Simulation summary

## Sc$_{2}$CoSn$_{6}$ in Cmmm
DFT-r2SCAN results
remark: metallic, and in good metals electrons carry most of the heat
K/μ: 1.71
P-wave velocity V$_{P}$: 4.32 km/s
transverse wave speed c$_{T}$: 2.47 km/s
average acoustic velocity: 2.75 km/s
Debye temperature: 291 K
κ$_{ph}$,min: 0.65 W m-1 K-1

## LaNi$_{5}$P$_{2}$ in Immm
DFT-r2SCAN results
bulk modulus B$_{0}$: 154 GPa

## Sr(OH)$_{2}$·H$_{2}$O in Pmc2$_{1}$
r2SCAN+rVV10 results
ΔE$_{hull}$: 0.0 meV atom⁻¹
cohesive energy E$_{c}$: 4.16 eV/atom
calculated density: 3.16 g/cm³

## C$_{12}$H$_{12}$Cu$_{2}$O$_{4}$S$_{4}$ in P2$_{1}$/c
r2SCAN+rVV10 results
bulk modulus B$_{0}$: 19 GPa